DFT results

- InGaZnO₄ in a low-density amorphous state at 5.24 g/cm³, Ga atom (bonded to 4 O; 3.85 Å from the defect) at an O vacancy holding one H (charge +1; as H on metal; the missing O was bonded to 2 Ga and 2 Zn; nearest metals Ga at 1.8 Å, Ga at 1.9 Å, Zn at 2.6 Å, Zn at 3.3 Å and Zn at 3.6 Å): HSE06 on r²SCAN geometries (remark: such values missed their lab check; a learned potential made the glass) quadrupole coupling C_Q of ⁷¹Ga 17.0 MHz